Computed values

Task: estimate the r2SCAN+U result for TiPuBa$_2$O$_6$ (space group Fm$\bar{3}$m).
Answer: average Ba Bader charge 1.58 e, average Pu Bader charge 2.38 e, average Ti Bader charge 2.39 e and average O Bader charge -1.32 e

Task: estimate the r²SCAN result for Pd$_4$BaP$_2$ (space group P4$_2$/mnm).
Answer: average Ba Bader charge 1.26 e, average Pd Bader charge -0.14 e and average P Bader charge -0.35 e

Task: estimate the r²SCAN result for GaMn$_4$Zr$_5$ (space group Pmmm).
Answer: average Zr Bader charge 0.78 e, average Mn Bader charge -0.68 e and average Ga Bader charge -1.20 e

Task: estimate the r2SCAN+rVV10 result for Ba2CuZrTe5 (space group Cmc21).
Answer: average Ba Bader charge 1.37 e, average Cu Bader charge 0.18 e, average Zr Bader charge 1.81 e and average Te Bader charge -0.95 e

Task: estimate the r²SCAN result for Al$_3$PtY$_3$Ge$_2$ (space group P$\bar{6}$2m).
Answer: average Y Bader charge 1.58 e, average Pt Bader charge -3.90 e, average Al Bader charge 1.22 e and average Ge Bader charge -2.25 e

Task: estimate the r²SCAN result for AuPd$_3$Ca$_2$Sb$_4$ (space group P$\bar{4}$m2).
Answer: average Ca Bader charge 1.47 e, average Pd Bader charge -0.70 e, average Au Bader charge -0.72 e and average Sb Bader charge -0.03 e

Task: estimate the r²SCAN result for Ca3Si9B36C (space group R3m).
Answer: average Ca Bader charge 1.44 e, average Si Bader charge 1.12 e, average B Bader charge -0.33 e and average C Bader charge -2.47 e

Q: What does r2SCAN+rVV10 give for BiGaSr$_3$ (space group C2/m)?
A: The average Sr Bader charge is 1.20 e, the average Ga Bader charge is -1.57 e and the average Bi Bader charge is -2.03 e.